First-principles data

Q: What does HSE06 give for Cu2Sc (space group P6/mmm) (in the ScZn2 lattice)?
A: The density of electronic states g(E) within roughly 0.2 eV on either side of the Fermi level is 0.571 states/eV per atom and the average Fermi velocity is 5.557 10⁵ m/s.

Q: What does r2SCAN+rVV10 give for CuHfIr (space group Cmcm) ((010)-plane biaxial strain: -2.25%)?
A: The density of electronic states g(E) within roughly 0.2 eV on either side of the Fermi level is 0.504 states/eV per atom, the total energy per atom referenced to zero strain is 15.34 meV/atom and the average in-plane stress (tensile positive) is -7.114 GPa.

Q: What does r2SCAN give for GeSc2 (space group P6_3/mmc)?
A: The density of electronic states g(E) within roughly 0.2 eV on either side of the Fermi level is 1.332 states/eV per atom.

Task: estimate the rSCAN result for Co2P2Ta (space group P-3m1).
Answer: density of electronic states g(E) within roughly 0.2 eV on either side of the Fermi level 0.510 states/eV per atom

Task: estimate the SCAN result for CdMgZn2 (space group I4/mmm) (in the MgAuZn2 lattice).
Answer: density of electronic states g(E) within roughly 0.2 eV on either side of the Fermi level 0.261 states/eV per atom and average Fermi velocity 12.08 10⁵ m/s

Task: estimate the PBEsol result for TlAlNAs (space group R3m).
Answer: density of electronic states g(E) within roughly 0.2 eV on either side of the Fermi level 0.253 states/eV per atom

Q: What does LDA+SOC give for N4V3W (space group Pmm2)?
A: The density of electronic states g(E) within roughly 0.2 eV on either side of the Fermi level is 0.332 states/eV per atom.

Q: What does r2SCAN give for Ir2NiSc3 (space group Cmmm)?
A: The density of electronic states g(E) within roughly 0.2 eV on either side of the Fermi level is 0.459 states/eV per atom, the Drude plasma energy ħω_p averaged over directions is 4.841 eV and the ⟨ρλ⟩ (orientational average) is 13.12 10⁻¹⁶ Ω m².

Q: What does r2SCAN-L give for PdSbSr (space group P-6m2) (+3% axial strain in the [1-100] direction)?
A: The density of electronic states g(E) within roughly 0.2 eV on either side of the Fermi level is 0.544 states/eV per atom, the average Fermi velocity is 5.595 10⁵ m/s, the total energy per atom referenced to zero strain is 6.570 meV/atom and the axial stress under uniaxial loading (tensile positive) is 2.411 GPa.

Q: What does r2SCAN give for Cu3Ni2Pt (space group P-6m2)?
A: The density of electronic states g(E) within roughly 0.2 eV on either side of the Fermi level is 0.705 states/eV per atom.

Q: What does HISS give for Nb2Zr (space group Cmcm)?
A: The density of electronic states g(E) within roughly 0.2 eV on either side of the Fermi level is 0.970 states/eV per atom.

Q: What does optPBE-vdW give for L11 AuCu?
A: The density of electronic states g(E) within roughly 0.2 eV on either side of the Fermi level is 0.312 states/eV per atom, the average Fermi velocity is 11.11 10⁵ m/s, the Drude plasma energy ħω_p averaged over directions is 8.340 eV, the ωp (basal plane) is 8.397 eV, the c-axis unscreened plasma energy is 8.225 eV and the ⟨ρλ⟩ (orientational average) is 8.271 10⁻¹⁶ Ω m².

Task: estimate the PBEsol result for Al3PdSr (space group I4mm) (under +1.12% shear between [001] and [110]).
Answer: density of electronic states g(E) within roughly 0.2 eV on either side of the Fermi level 0.460 states/eV per atom, total energy per atom referenced to zero strain 0.314 meV/atom and shear stress σs 0.450 GPa

Q: What does r2SCAN+SOC give for Ta2W3Zr (space group P2/m)?
A: The density of electronic states g(E) within roughly 0.2 eV on either side of the Fermi level is 0.971 states/eV per atom.

Task: estimate the WC result for B2La2NiPdRh4 (space group I4/mmm).
Answer: density of electronic states g(E) within roughly 0.2 eV on either side of the Fermi level 0.165 states/eV per atom

Task: estimate the PBEsol result for Zr8Pd (space group I4/mmm) (on the lattice of Ta8Pd).
Answer: density of electronic states g(E) within roughly 0.2 eV on either side of the Fermi level 1.268 states/eV per atom

Task: estimate the HISS result for hcp Al (remark: doubtful: the k-mesh, or the interpolation on it, may be too coarse).
Answer: density of electronic states g(E) within roughly 0.2 eV on either side of the Fermi level 0.354 states/eV per atom

Task: estimate the LDA result for Bi2Na (space group Fd-3m) (remark: doubtful).
Answer: density of electronic states g(E) within roughly 0.2 eV on either side of the Fermi level 0.630 states/eV per atom

Task: estimate the HSE06 result for AsTaY (space group I4/mmm) ((001)-plane biaxial strain: +0.75%) (remark: doubtful: the k-mesh, or the interpolation on it, may be too coarse).
Answer: density of electronic states g(E) within roughly 0.2 eV on either side of the Fermi level 0.510 states/eV per atom

Task: estimate the HSE06 result for Al3Sc2Zn (space group R-3m).
Answer: density of electronic states g(E) within roughly 0.2 eV on either side of the Fermi level 0.538 states/eV per atom

Task: estimate the HSE06 result for Cs2F5Zn (space group P4/mmm) ((001)-plane biaxial strain: -2%) (remark: doubtful: the average over energy may be far from the value at the Fermi level itself, and can even change the other way).
Answer: density of electronic states g(E) within roughly 0.2 eV on either side of the Fermi level 0.635 states/eV per atom

Task: estimate the r2SCAN+SOC result for τ-AlMn (under uniaxial strain of +1% in the [100] direction, other dimensions fixed).
Answer: density of electronic states g(E) within roughly 0.2 eV on either side of the Fermi level 0.525 states/eV per atom, maximum spin magnetic moment on a single atom 2.861 Bohr magnetons and maximum absolute site-resolved orbital moment m_orb 0.013 Bohr magnetons
In the lab, unstrained AlMn (τ, P4/mmm) shows an ordered moment of 1.94 μB (for Mn).

Q: What does BEEF-vdW give for Cu2Ga2MgTi (space group P-3m1)?
A: The density of electronic states g(E) within roughly 0.2 eV on either side of the Fermi level is 0.360 states/eV per atom.

Q: What does PBEsol give for orthorhombic Cu2GeSe3 ((001)-plane biaxial strain: +1%)?
A: The density of electronic states g(E) within roughly 0.2 eV on either side of the Fermi level is 0.161 states/eV per atom, the total energy per atom referenced to zero strain is 1.019 meV/atom and the average in-plane stress (tensile positive) is 0.750 GPa.